Simulation summary

* ScMoSbO₆ (P6̄m2, No. 187): r²SCAN+rVV10 mass density 4.08 g/cm3, ΔE vs. competing phases 274 meV atom⁻¹, cohesive energy 5.54 eV/atom, density of states at the Fermi level 0.00 per eV per atom
* intermetallic V₂RuAg (P4/mmm, No. 123): r2SCAN meta-GGA mass density 8.89 g/cm3, ΔE vs. competing phases 183 meV atom⁻¹, cohesive energy 4.72 eV/atom, density of states at the Fermi level 0.68 per eV per atom
* Sc2SnSe5 (C2/m): r²SCAN+rVV10 mass density 4.96 g/cm3, ΔE vs. competing phases 44 meV atom⁻¹, cohesive energy 4.53 eV/atom
* rhodium telluride (Rh₃Te₄) (R3̄, No. 148), spin-unpolarized: r²SCAN+rVV10 mass density 8.19 g/cm3, cohesive energy 4.27 eV/atom, density of states at the Fermi level 0.475 per eV per atom